Computed values

RhSF [P3m1] by r²SCAN+rVV10 => vibrational free energy at 50 K 51 meV atom⁻¹, vibrational free energy at 100 K 49 meV atom⁻¹, vibrational free energy at 200 K 38 meV atom⁻¹, vibrational free energy at 298 K 18 meV atom⁻¹, vibrational free energy at 600 K -81 meV atom⁻¹, vibrational free energy at 1000 K -271 meV atom⁻¹